Computed values

Q: What does r2SCAN+rVV10 give for the reaction Ru(EtCp)2 → C14H17Ru* + H* (by C-H scission; Ru(EtCp)2 = bis(ethylcyclopentadienyl)ruthenium) at a full inhibitor layer of benzotriazole (bound by benzotriazole → C6H5N3*; 1.9 per nm²), less one molecule per cell, on bare Ru(0001) (1.57 nm² cell)?
A: The net Bader charge of the reacting Ru atom at the TS is 0.08 e, the net Bader charge of the reacting C atom at the TS is -0.22 e and the net Bader charge of the reacting H atom at the TS is -0.01 e.

Q: What does r2SCAN+rVV10 give for the reaction TiCl4 → TiCl3* + Cl* on native-oxide model for ruthenium consisting of a disordered RuO$_2$ layer on Ru(0001) with 3.8 OH per square nanometre (supercell area of 1.57 nm²) (remark: a structure isn't fully relaxed; its electronic state is in doubt; one patch of a glass that a learned potential made; the reference surface relaxed to a lower form)?
A: The net Bader charge of the reacting Ru atom at the TS is 1.22 e, the net Bader charge of the reacting Ti atom at the TS is 2.08 e and the net Bader charge of the reacting Cl atom at the TS is -0.55 e.